Calculated properties

gaseous MnO(OH)2, name: dihydroxooxomanganese by binary-encounter-Bethe (BEB) theory on Hartree-Fock orbitals with an ωB97M-V threshold (remark: not checked against measurements; its ionization threshold is unsure) -> total ionization cross section at an incident electron energy of 15 eV 0.514 Å², total ionization cross section at an incident electron energy of 20 eV 1.74 Å²